DFT-HSE06 predicts that Fe substituting for Al in NiCuAl2 (Fm-3m) (1 in 16) (remark: doubtful: it includes the strain energy of another functional's geometry) has a substitution energy of 1.00 eV.
optB88-vdW predicts that Ir2Ni (Immm) has a density of states within about 0.2 eV of the Fermi level of 1.127 states/eV per atom and a mean Fermi velocity of 3.620 10⁵ m/s.